We ran DFT (r2SCAN) on Ni3PdCu (Cmcm) and found that its density of states within about 0.4 eV of the Fermi level is 1.074 states/eV per atom, its spin polarisation near the Fermi level is -73.84 %, its highest zone-centre vibration of the computed cell is 271.8 cm⁻¹, its largest spin moment on one atom is 0.895 μB and its energy of mixing from Pd4Cu and Ni4Cu in the I4/mmm structure is 49.95 meV/atom. We ran hybrid DFT (HSE06) on ZnGaNO (0 1 0) (Pmc2_1) (16.7 Å film) and found that its electron affinity is 4.06 eV.